{"formula": "H/Si(100)-(2×1) (1 ML, one H per dimer atom)", "case": "Zr atom (in Cl3Zr; bonded to 3 Cl, and to Si of the surface) of the adsorbed product of the step Si-H* + ZrCl4 → Si-ZrCl3* + HCl, surface coverage 0.85 nm⁻²", "xc": "HSE06 ΔSCF on r2SCAN+rVV10 geometries", "remark": "not checked against measurements; the product may have lower forms; less sure, as electrons probably drifted into a level that the hole pulls down; less sure for a transition metal in a compound", "Zr 3d5/2 binding energy shift relative to Zr bonded to 4 Cl in gas-phase ZrCl₄ [eV]": -3.03}
{"formula": "e + GaO(OH) → OH + GaO+ + 2e (dissociative ionization, gas phase)", "xc": "B2GP-PLYP-D3(BJ)//ωB97X-D3(BJ)", "remark": "not checked against measurements", "minimum energy thermochemically required for the reaction at 0 K [eV]": 13.81}